First-principles data

[B2GP-PLYP-D3(BJ)//ωB97X-D3(BJ)] electron-impact cracking of RuF₂(NH₂) gas to RuF(NH₂)⁺ + F + 2e⁻ (remark: not checked against measurements; a ground state's spin is unsure; spin-contaminated): thermochemical onset at 0 K = 12.80 eV
[r2SCAN-D4//ωB97X-D3(BJ)] electron-impact cracking of SiClBrI gas to SiClBr⁺ + I + 2e⁻ (remark: not checked against measurements): thermochemical onset at 0 K = 10.87 eV
[PBE0-D3(BJ)//ωB97X-D3(BJ)] the gas-phase dissociative electron attachment e⁻ + HfCpF2 → HfCpF⁻ + F (remark: not checked against measurements): thermochemical onset at 0 K = 6.12 eV
[ωB97M-V//ωB97X-D3(BJ)] electron-impact cracking of WHCl₂ gas to WCl₂⁺ + H + 2e⁻ (remark: not checked against measurements): thermochemical onset at 0 K = 11.04 eV
[B2GP-PLYP-D3(BJ)//ωB97X-D3(BJ)] the gas-phase dissociative electron attachment e⁻ + PtCl2(CO)2 → PtCl(CO)2 + Cl⁻ (remark: not checked against measurements): thermochemical onset at 0 K = -0.16 eV
[B2GP-PLYP-D3(BJ)//ωB97X-D3(BJ)] dissociative electron ionisation of isolated CF₃CH₂CHF₂ to CHF₂CHCF₃⁺ + H + 2e⁻ (cation rearranged), parent molecule: 1,1,1,3,3-pentafluoropropane (remark: this method's mean absolute error is over its lab check's limit): thermochemical onset at 0 K = 13.47 eV
[ωB97M-V//ωB97X-D3(BJ)] gas-phase dissociative ionization e⁻ + AsH(vinyl) → AsH + C2H3⁺ + 2 e⁻ (remark: not checked against measurements): thermochemical onset at 0 K = 11.47 eV
[CCSD(T)//ωB97X-D3(BJ)] gas-phase dissociative ionization e⁻ + WCpH2 → WCpH⁺ + H + 2 e⁻ (remark: not checked against measurements; a ground state's spin is unsure): thermochemical onset at 0 K = 9.32 eV
[r2SCAN-D4//ωB97X-D3(BJ)] gas-phase ion-pair formation e⁻ + pyridazine → C4H3N2⁺ (SMILES [c]1ccnnc1) + H⁻ + e⁻ (remark: not checked against measurements): thermochemical onset at 0 K = 11.95 eV
[ωB97M-V//ωB97X-D3(BJ)] the gas-phase dissociative electron attachment e⁻ + WH2F3 → WHF3 + H⁻ (remark: not checked against measurements): thermochemical onset at 0 K = 1.35 eV
[r2SCAN-D4//ωB97X-D3(BJ)] IrO(OH)₂ + O⁺ + 2e⁻ channel in the electron ionization of gas-phase IrO₂(OH)₂ (remark: not checked against measurements): thermochemical onset at 0 K = 17.38 eV
[PBE0-D3(BJ)//ωB97X-D3(BJ)] the gas-phase dissociative ionization e⁻ + GeOF → GeF⁺ + O + 2 e⁻ (remark: not checked against measurements): thermochemical onset at 0 K = 11.54 eV
[ωB97M-V//ωB97X-D3(BJ)] gas-phase dissociative electron attachment e⁻ + In(MeCp)Me → In(MeCp)⁻ + CH3 (remark: not checked against measurements): thermochemical onset at 0 K = 0.51 eV
[r2SCAN-D4//ωB97X-D3(BJ)] the gas-phase dissociative electron attachment e⁻ + SiMe(SiH3) → SiMe + SiH3⁻ (remark: not checked against measurements): thermochemical onset at 0 K = 1.13 eV
[PBE0-D3(BJ)//ωB97X-D3(BJ)] the gas-phase dissociative electron attachment e⁻ + PO(OH) → PO⁻ + OH (remark: not checked against measurements): thermochemical onset at 0 K = 3.41 eV
[ωB97M-V//ωB97X-D3(BJ)] gas-phase dissociative ionization e⁻ + Rh(hfac)(CO) → Rh(hfac) + CO⁺ + 2 e⁻, hfac: hexafluoroacetylacetonato (remark: not checked against measurements; a ground state's spin is unsure): thermochemical onset at 0 K = 16.09 eV
[r2SCAN-D4//ωB97X-D3(BJ)] gas-phase dissociative ionization e⁻ + Zr(NEtMe)3 → Zr(NEtMe)2⁺ (rearranged) + NEtMe + 2 e⁻ (remark: not checked against measurements): thermochemical onset at 0 K = 8.66 eV
[ωB97M-V//ωB97X-D3(BJ)] reaction YH₃(g) + e⁻ → YH₂(g) + H⁻(g) (remark: not checked against measurements): thermochemical onset at 0 K = 2.35 eV
[PBE0-D3(BJ)//ωB97X-D3(BJ)] the gas-phase dissociative ionization e⁻ + MoClBr3 → MoClBr2 + Br⁺ + 2 e⁻ (remark: not checked against measurements): thermochemical onset at 0 K = 14.63 eV
[PBE0-D3(BJ)//ωB97X-D3(BJ)] gas-phase dissociative electron attachment e⁻ + i-C3F7OCH3 → CF3CF(O)CF3 + CH3⁻, parent molecule: heptafluoroisopropyl methyl ether (remark: not checked against measurements): thermochemical onset at 0 K = 3.58 eV
[B2GP-PLYP-D3(BJ)//ωB97X-D3(BJ)] the gas-phase dissociative ionization e⁻ + MoCpMe(CO)3 → MoCp(CO)3⁺ + CH3 + 2 e⁻ (remark: not checked against measurements): thermochemical onset at 0 K = 9.30 eV
[PBE0-D3(BJ)//ωB97X-D3(BJ)] gas-phase DEA reaction CHFBr₂ + e⁻ → CHFBr⁻ + Br (remark: not checked against measurements): thermochemical onset at 0 K = 1.54 eV
[PBE0-D3(BJ)//ωB97X-D3(BJ)] the gas-phase ion-pair formation e⁻ + RhCp(CO)(N2) → RhCp(N2)⁻ + CO⁺ + e⁻ (remark: not checked against measurements): thermochemical onset at 0 K = 15.09 eV
[ωB97M-V//ωB97X-D3(BJ)] AlCl(PH₃) + Cl⁺ + 2e⁻ channel in the electron ionization of gas-phase AlCl₂(PH₃) (remark: not checked against measurements): thermochemical onset at 0 K = 16.20 eV
[PBE0-D3(BJ)//ωB97X-D3(BJ)] the gas-phase dissociative electron attachment e⁻ + GeF2(OH)2 → GeF2(OH)⁻ + OH (remark: not checked against measurements): thermochemical onset at 0 K = 1.05 eV
[r2SCAN-D4//ωB97X-D3(BJ)] process e⁻ + MoF₂(OH) → MoF₂⁻ + OH (DEA, gas phase) (remark: not checked against measurements; a ground state's spin is unsure): thermochemical onset at 0 K = 3.06 eV
[ωB97M-V//ωB97X-D3(BJ)] the gas-phase dissociative electron attachment e⁻ + MoO2(NH2)2 → MoO(NH2)2⁻ + O (remark: not checked against measurements): thermochemical onset at 0 K = 5.54 eV
[B2GP-PLYP-D3(BJ)//ωB97X-D3(BJ)] electron-impact cracking of WI₂ gas to WI⁺ + I + 2e⁻ (remark: not checked against measurements; includes a large, rough spin-orbit shift): thermochemical onset at 0 K = 10.84 eV
[B2GP-PLYP-D3(BJ)//ωB97X-D3(BJ)] reaction InHBr₂(g) + e⁻ → InBr₂(g) + H⁻(g) (remark: not checked against measurements): thermochemical onset at 0 K = 2.14 eV
[ωB97M-V//ωB97X-D3(BJ)] gas-phase dissociative ionization e⁻ + Hhfac → CF3C(O)CHC(CF2)OH + F⁺ + 2 e⁻, parent molecule: hexafluoroacetylacetone (enol): thermochemical onset at 0 K = 22.25 eV
[r2SCAN-D4//ωB97X-D3(BJ)] the gas-phase dissociative ionization e⁻ + SiCpF2 → SiF2 + Cp⁺ + 2 e⁻ (remark: not checked against measurements): thermochemical onset at 0 K = 9.40 eV
[CCSD(T)//ωB97X-D3(BJ)] electron-impact cracking of Nb(O)H₃ gas to NbH₃⁺ + O + 2e⁻ (remark: not checked against measurements; some of this molecule's thresholds have a large triples correction): thermochemical onset at 0 K = 16.17 eV